*CHCH2CHC → *CCH2CHC + *H over Ru(0001)
functional: rev-vdW-DF2
remark: this method missed its lab check
barrier height from the adsorbed reactant to the transition state: 0.22 eV